Calculated properties

Task: estimate the r2SCAN+rVV10 result for an O atom (in C11H10Co2O5; bonded to C) of the adsorbed product of the step CCTBA → CO* + C11H10Co2O5* (CCTBA dissociates at its Co-C bond) on bare Mo(110) surface (surface coverage 0.89 nm⁻²) (remark: the product may have lower forms).
Answer: bond length O-C 1.14 Å and height above the adsorbate-free surface's top heavy atom 4.5 Å

Task: estimate the r2SCAN+rVV10 result for the band of the antisymmetric C-H stretch of CH3 bonded to Si (4 modes per cell) at the reacting site before the step O-H* + O-SiMe2(NMe2)* → (O)2SiMe2* + HNMe2 (earlier: SiMe2(NMe2)2 binds at O-H and loses NMe2 as HNMe2) on hydroxylated α-Al2O3(0001) surface with 15.3 bridging OH groups per nm² (1.4 nm² surface cell) (remark: such values missed their lab check in r2SCAN+rVV10).
Answer: harmonic wavenumber of the band's lowest mode 3071 cm-1 and harmonic wavenumber of the band's highest mode 3110 cm-1

Q: What does r2SCAN give for an O atom (bonded to 2 In and 2 Ga; 3.73 Å from the defect) at an O vacancy holding one H (charge +1; as H on metal; the missing O was bonded to 2 In, 1 Ga and 1 Zn; nearest metals In at 2.0 Å, In at 2.1 Å, Ga at 2.7 Å, Zn at 2.9 Å and Zn at 3.0 Å) in amorphous InGaZnO_x (In/Ga/Zn molar ratio 3/2/1) (remark: such values missed their lab check; a learned potential made the glass)?
A: The quadrupole coupling C_Q of ¹⁷O is 2.14 MHz and the field-gradient asymmetry η is 0.71.

Q: What does PBEsol + Kubo-Greenwood give for amorphous-phase Ru50Nb50 (static configuration from a melt quench) (remark: the same calculation in r2SCAN missed its lab check on glasses; a learned potential made the glass)?
A: The residual resistivity is 117 μΩ cm.

Task: estimate the rev-vdW-DF2 result for the conversion of adsorbed CH3CH2OH to adsorbed CH3CH2O plus adsorbed hydrogen on Ir(111) covered beforehand by 1.9 hfac per nm² (1.61 nm² cell, hfac: hexafluoroacetylacetonate).
Answer: O-H distance in the transition state (breaking bond) 1.47 Å, magnitude of the transition state's imaginary frequency (rigid slab) 907 cm-1, net Bader charge on the adsorbate in the transition state -0.11 e and zero-point correction to the forward barrier -0.21 eV

Task: estimate the HSE06 result for an As vacancy in the interfacial region of pseudomorphic Al0.25Ga0.75As on GaAs(001) (3.5 Å from interface 1 on the GaAs side, site with 4 Ga neighbors) (remark: one site in one model; a metastable level; this method missed its lab check).
Answer: transition level above valence band of GaAs (+3/+2) 0.09 eV, transition level below conduction band of GaAs (+3/+2) 1.16 eV, transition level above valence band of Al0.25Ga0.75As (+3/+2) 0.23 eV, transition level below conduction band of Al0.25Ga0.75As (+3/+2) 1.34 eV, transition level above valence band of GaAs (+1/0) 0.75 eV and transition level below conduction band of GaAs (+1/0) 0.50 eV

Q: What does r2SCAN give for an In atom (bonded to 4 O; to 5 O without the defect; 3.67 Å from the defect) at an O vacancy holding one H (charge -1; as H on metal; the missing O was bonded to 1 In and 2 Ga; nearest metals In at 1.8 Å, Ga at 1.8 Å, Ga at 2.4 Å, Ga at 3.2 Å and Ga at 3.3 Å) in amorphous InGaZnO_x (In/Ga/Zn molar ratio 1/4/1) (remark: such values missed their lab check, which had only other elements; a learned potential made the glass; metals trap two of the electrons, and in HSE06 such forms are almost never as stable as charge +1)?
A: The quadrupole coupling C_Q of ¹¹⁵In is 374 MHz and the field-gradient asymmetry η is 0.56.

Task: estimate the G0W0@ωB97X-D3(BJ)//ωB97X-D3(BJ) result for gaseous RhH(CO)2 (name: dicarbonylhydridorhodium) (remark: not checked against measurements).
Answer: binding energy of occupied level 1 (counted from the highest, with levels of like energy grouped) 8.0 eV, binding energy of occupied level 2 (counted from the highest, with levels of like energy grouped) 8.7 eV, binding energy of occupied level 3 (counted from the highest, with levels of like energy grouped) 9.2 eV, binding energy of occupied level 4 (counted from the highest, with levels of like energy grouped) 9.9 eV, binding energy of occupied level 5 (counted from the highest, with levels of like energy grouped) 12.3 eV and binding energy of occupied level 6 (counted from the highest, with levels of like energy grouped) 14.6 eV

Q: What does r2SCAN-D4//rev-vdW-DF2 give for the sublimation 1/2 In2(CH2SiMe3)4(dmae)2(s) → InC12H32NOSi2(g) (CH2SiMe3 has SMILES C[Si](C)(C)[CH2-]) (crystal of discrete molecules packed in C2/c, 2 f.u. in the primitive cell) (remark: the same calculation in rev-vdW-DF2 missed its lab check on differences between like compounds)?
A: The static sublimation energy (no vibrations) is 148.8 kJ/mol and the sublimation enthalpy at 298 K (estimated as the static energy minus 2RT) is 143.9 kJ/mol.

Task: estimate the transition-state theory on HSE06-D3(BJ)//r2SCAN+rVV10 result for the etch step (*N)2Si(OH)2 + HF(g) → (*N)SiF(OH)2 + *NH (HF breaking the Si-N back bond; once the site has reacted with 1 H2O; the site also has a dative bond to *NH2) on β-Si3N4(0001) with 6.0 NH2 and 6.0 NH per nm² (1.50 nm² cell) (remark: r2SCAN+rVV10 missed its lab check on barriers; a higher saddle may lie on the way; a lower path may exist; includes the relief of any strain from the step before).
Answer: log10 of the rate of crossing the barrier in s⁻¹ (from the gas at 1 Torr, per free site, 250 °C) -3.1, log10 of the rate of crossing the barrier in s⁻¹ (from the gas at 1 Torr, per free site, 600 °C) -0.8, log10 of the rate constant of crossing the barrier in s⁻¹ (from the adsorbed state, 25 °C) -10.1, log10 of the rate constant of crossing the barrier in s⁻¹ (from the adsorbed state, 250 °C) -0.4 and log10 of the rate constant of crossing the barrier in s⁻¹ (from the adsorbed state, 600 °C) 4.9

Q: What does transition-state theory on HSE06-D3(BJ)//r2SCAN+rVV10 give for the etch step (*O)SiF3 + HF(g) + NH3(g) → *OH + NH3(g) + SiF4(g) (HF breaking the last Si-O back bond, with NH3 as the proton's relay; once the site has reacted with 2 HF) on α-cristobalite SiO2(101) with a surface fluorine density of 4.9 nm⁻² (cell area 1.63 nm²) (remark: r2SCAN+rVV10 missed its lab check on barriers; a barrierless path may exist; a higher saddle may lie on the way; the products lie above the transition state; the saddle covers only a later part of the step)?
A: The log10 of the rate constant of crossing the barrier in s⁻¹ (from the start of the path, 25 °C) is 5.5, the log10 of the rate constant of crossing the barrier in s⁻¹ (from the start of the path, 250 °C) is 8.7 and the log10 of the rate constant of crossing the barrier in s⁻¹ (from the start of the path, 600 °C) is 10.4.

Q: What does r2SCAN+rVV10 on rescaled PBEsol geometries give for cleavage through a sheet of As on Fe sites in the (100) plane of Fe in Im-3m (3.22 As per nm² or 1 per 4 primitive cells of the plane, neutral cell, cut between atomic planes 1.39 Å apart) (remark: not checked against measurements)?
A: The peak traction (in rigid separation, estimated at PBEsol's peak opening) is 29.7 GPa.

Task: estimate the HSE06 result for interstitial Ru in cubic Y2O3 in Ia-3 (in the lowest form on its migration path) (remark: the supercell may bias an open shell's anisotropy; not checked against measurements).
Answer: lowest principal value of the elastic dipole (positive if it expands the crystal) (charge +1, Fermi level at the valence band top) 1.9 eV, middle principal value of the elastic dipole (positive if it expands the crystal) (charge +1, Fermi level at the valence band top) 7.5 eV and highest principal value of the elastic dipole (positive if it expands the crystal) (charge +1, Fermi level at the valence band top) 12.4 eV

Task: estimate the HSE06 on r2SCAN geometries result for a Ga atom (bonded to 4 O; 3.53 Å from the defect) at interstitial H (charge +1; as a hydroxyl; nearest metals In at 2.7 Å, In at 2.8 Å, Zn at 2.8 Å, Zn at 2.8 Å and Ga at 3.1 Å) in amorphous InGaZnO_x (In/Ga/Zn molar ratio 2/1/3) (remark: such values missed their lab check; a learned potential made the glass; includes a lasting rearrangement of the glass).
Answer: quadrupole coupling C_Q of ⁷¹Ga 16.4 MHz

Task: estimate the r2SCAN ΔSCF on r2SCAN+rVV10 geometries result for a Br atom (bonded to Ti, and to Ti of the surface; one of 4 alike) of intact adsorbed TiBr4 on pristine TiN(100) (surface coverage 0.86 nm⁻²) (remark: not checked against measurements).
Answer: core-level Br 3d5/2 binding-energy shift (relative to Br bonded to Ti in gaseous TiBr4, after adding the adsorbate-free surface's work function) -3.88 eV, initial-state part of the Br 3d5/2 shift (relative to Br bonded to Ti in gaseous TiBr4, after adding the adsorbate-free surface's work function) -1.94 eV and final-state (screening) part of the Br 3d5/2 shift (relative to Br bonded to Ti in gaseous TiBr4, after adding the adsorbate-free surface's work function) -1.94 eV

Task: estimate the r2SCAN on HSE06 geometries result for the C-Ga pair (C_N–Ga_Al) in AlN (charge 0, spin 1/2, about C1 symmetry, nucleus: N with 4 Al at 1.89 to 1.91 Å, 3.02 Å from the atom with the most spin) (remark: in a test radical the isotropic part was over 25% off the all-electron value).
Answer: isotropic ¹⁴N hyperfine coupling a 5.10 MHz and axial ¹⁴N hyperfine coupling b (A∥ = a + 2b) 2.41 MHz

Q: What does HSE06 give for the Al-N pair (Al_Si–N_O) in zircon-type HfO4Si (charge +1, spin 1/2, about C1 symmetry, nucleus: Si with 4 O at 1.60 to 1.75 Å, 2.55 Å from the atom with the most spin) (remark: this charge is never the stable one)?
A: The net spin on the atom (in its Voronoi cell) is 0.009 electrons, the net s spin on the atom (in its PAW sphere) is 0.003 electrons, the net p spin on the atom (in its PAW sphere) is 0.007 electrons and the net d spin on the atom (in its PAW sphere) is 0.002 electrons.

Q: What does DD-PBE0 on HSE06 geometries give for the Al-Zn pair (Al_In–Zn_In) in cubic In2O3 (charge 0, spin 1/2, on the In site with 6 O at a mean 2.18 Å and the In site with 6 O at a mean 2.19 Å, about C1 symmetry, nucleus: In with 6 O at 2.11 to 2.28 Å, 4.69 Å from the atom with the most spin) (remark: a lower, rearranged state exists; the isotropic part lacks core polarization)?
A: The isotropic ¹¹⁵In hyperfine coupling a is -35.8 MHz and the axial ¹¹⁵In hyperfine coupling b (A∥ = a + 2b) is 2.44 MHz.

Q: What does rev-vdW-DF2 give for Ru(PhEt)(chd) adsorbed on Ru(10-15) precovered with 1.2 PhEt per nm² (1.69 nm² cell, PhEt: ethylbenzene, chd: 1,3-cyclohexadiene) (remark: an adsorbate's ring lies on the surface, and has nearly left its metal)?
A: The net Bader charge on the adsorbate is -0.88 e, the work function change on adsorption is -0.38 eV and the highest harmonic wavenumber of the adsorbate is 3100 cm-1.

Q: What does r2SCAN ΔSCF on r2SCAN+rVV10 geometries give for an O atom (in C7H12NOZr; bonded to H and Zr; accepting an H bond from O) of the adsorbed product of the step O-Zr(C5H5)(NMe2)2* + H2O → O-Zr(C5H5)(NMe2)(OH)* + HNMe2 (earlier: ZrCp(NMe2)3 binds at O-H and loses NMe2 as HNMe2) on amorphous Ta2O5 surface with OH at an areal density of 4.7 nm⁻² (surface coverage 0.79 nm⁻²) (remark: not checked against measurements; one small patch, and a learned potential made the glass; the surface is metastable, as it has a lower form; the product may have lower forms)?
A: The core-level O 1s binding-energy shift (relative to O bonded to 2 H in gaseous H2O) is -3.40 eV, the initial-state part of the O 1s shift (relative to O bonded to 2 H in gaseous H2O) is -0.31 eV and the final-state (screening) part of the O 1s shift (relative to O bonded to 2 H in gaseous H2O) is -3.09 eV.

Task: estimate the DD-r2SCAN result for the Bi-Si pair (Bi_Si–Si_i) in Si (spin magnetic moments of 0 and 1 μB in charge states +1 and 0, respectively, metastable in charge state +1) (remark: it has rearranged away from the named sites; such values missed their lab check).
Answer: relaxation energy (charge +1, from the geometry of charge 0) 0.03 eV, Huang Rhys factor (charge +1, from the geometry of charge 0) 3.1, effective phonon energy (charge +1, along the +1/0 configuration coordinate) 11 meV, relaxation energy (charge 0, from the geometry of charge +1) 0.04 eV, Huang Rhys factor (charge 0, from the geometry of charge +1) 3.2 and effective phonon energy (charge 0, along the +1/0 configuration coordinate) 12 meV

Q: What does G0W0@ωB97X-D3(BJ)//ωB97X-D3(BJ) give for gaseous MoI5 (name: molybdenum pentaiodide) (remark: not checked against measurements)?
A: The binding energy of occupied level 7 (counted from the highest, with levels of like energy grouped) is 11.1 eV, the binding energy of occupied level 8 (counted from the highest, with levels of like energy grouped) is 11.6 eV, the binding energy of occupied level 9 (counted from the highest, with levels of like energy grouped) is 11.7 eV, the binding energy of occupied level 10 (counted from the highest, with levels of like energy grouped) is 11.7 eV, the binding energy of occupied level 11 (counted from the highest, with levels of like energy grouped) is 11.9 eV and the binding energy of occupied level 12 (counted from the highest, with levels of like energy grouped) is 12.2 eV.

Q: What does one-shot HSE06 on r2SCAN+rVV10 orbitals and geometries give for a free-standing (010) slab of antipolar orthorhombic (Pbca) Hf0.5Zr0.5O2 with 4 cation layers (Miller indices referred to a 10.0 × 5.2 × 5.1 Å cell, alternating Hf and Zr planes, clean surface) (remark: not checked against measurements; it may have no barrier to the lower form; only metastable)?
A: The surface energy (mean of both faces) is 1.61 J/m2 and the energy relative to the bulk monoclinic (P21/c) phase is 691.8 meV per cation.

Q: What does r2SCAN+rVV10 give for the etch step (*Ge)(*GeF)(*Si)SiF → the surface without it + SiF2(g) (SiF2 leaving, with its neighbour's F; once the site has reacted with 1 F2) on Si0.5Ge0.5(100) p(2×2), clean, with buckled (asymmetric) dimers (cell area 1.22 nm²) (remark: not checked against measurements; for the first to leave a perfect terrace; it's only for a move to another site; one random arrangement of the alloy)?
A: The reaction energy (to the adsorbed products, before desorption) is 2.65 eV.

Task: estimate the HSE06 ΔSCF on r2SCAN+rVV10 geometries result for a C atom (in C5H7O2; bonded to O and 2 C; one of 2 alike) of reacted acetylacetone (enol) (split into C5H7O2 (on Zr) and H (on O)) on bare monoclinic ZrO2(-111) (coverage 0.75 per nm²) (remark: not checked against measurements; other products may be lower).
Answer: core-level C 1s binding-energy shift (relative to C bonded to O and 2 C in gaseous Hacac, C-O 1.25 Å, C-C 1.43 to 1.50 Å) -0.70 eV

Task: estimate the r2SCAN+rVV10//rev-vdW-DF2 result for Si2H6* → SiH3SiH2* + H* on the Si-terminated tetragonal MoSi2(112) surface with 2.4 (CH3)3CN/nm² preadsorbed (supercell area of 1.65 nm²) (remark: the same calculation in rev-vdW-DF2 missed its lab check on clean surfaces' barriers).
Answer: activation barrier from the adsorbed reactant 0.75 eV, reverse activation barrier from the separately adsorbed products 1.72 eV and energy of the transition state relative to the gas-phase reactant 0.41 eV

Task: estimate the r2SCAN+rVV10 result for the etch step (*Ge)GeI3 + I2(g) → *GeI + GeI4(g) (I2 breaking the last Ge-Ge back bond; once the site has reacted with 2 HI) on Ge(111) capped by a monolayer of H, one on each topmost Ge (1.25 nm² supercell) (remark: not checked against measurements).
Answer: adsorption energy before reaction (negative if bound) -0.58 eV and reaction energy (from the separated reactants to the separated products) -1.11 eV

Task: estimate the r2SCAN ΔSCF on r2SCAN+rVV10 geometries result for a surface Hf atom (bonded to 3 O and 4 F, and to F of the adsorbate; 2.1 Å below the adsorbate-free surface's top heavy atom) beside intact adsorbed XeF2 on fluorinated monoclinic HfO2(-111) surface (18.3 F/nm²) (surface coverage 0.76 nm⁻²) (remark: its lab check passed, but had no case like this; the surface is metastable, as it has a lower form; its calibration, in a metal, may not carry over; a bond of the surface opens; less sure for a transition metal in a compound).
Answer: core-level Hf 4f7/2 binding energy (from the vacuum level of the adsorbate-free surface, calibrated to one measured line) 24.85 eV

Q: What does HSE06 give for a carbon dangling bond (three silicon neighbors) with added hydrogen near the interface between SiO2 and the polar faces of 4H-SiC (model 2) (interface 2 (SiO2 on the carbon face, (000-1), of 4H-SiC), 0.9 Å into the 4H-SiC) (remark: one site in one model; a lower structure may be missing; this method missed its lab check)?
A: The passivation reaction energy (negative if exothermic) exchanging atoms with H2 molecules (Fermi level at mid-gap of 4H-SiC) is -2.26 eV.

Q: What does DD-r2SCAN give for N on O's site next to Zr on Ga's site in β-Ga2O3 in C2/m (in its lowest form at each charge) (remark: the pair may not be bound; the supercell may bias an open shell's anisotropy; not checked against measurements)?
A: The lowest principal value of the elastic dipole (positive if it expands the crystal) (charge +1, Fermi level at the valence band top) is 9.6 eV, the middle principal value of the elastic dipole (positive if it expands the crystal) (charge +1, Fermi level at the valence band top) is 13.4 eV and the highest principal value of the elastic dipole (positive if it expands the crystal) (charge +1, Fermi level at the valence band top) is 15.9 eV.

Q: What does r2SCAN+rVV10 give for a Sn atom (in C2H8NOSn; bonded to O and N, and to 3 O of the surface) of the adsorbed product of the step (O)2Sn(NMe2)2* + H2O → (O)2Sn(NMe2)(OH)* + HNMe2 (earlier: Sn(NMe2)4 binds at O-H and loses NMe2 as HNMe2, then the grafted group loses NMe2 as HNMe2 to another O-H) on hydroxylated rutile SnO2(110), with 4.7 terminal OH and 4.7 bridging OH per nm² (coverage 0.78 per nm²) (remark: one NMe2 had taken a further hydrogen beforehand, which the equation doesn't show; the product may have lower forms)?
A: The bond length Sn-O is 1.97 Å, the bond length Sn-N is 2.23 Å, the shortest bond length Sn-O (to the surface) is 1.94 Å, the longest bond length Sn-O (to the surface) is 2.15 Å and the height above the adsorbate-free surface's top heavy atom is 0.7 Å.

Task: estimate the optB88-vdW//rev-vdW-DF2 result for the reaction CH3C(C)C(CH)CH3* → CH3C(C)C(C)CH3* + H* on Al/Ru-terminated RuAl(110) (remark: not checked against measurements).
Answer: reaction energy (each species adsorbed separately) -0.30 eV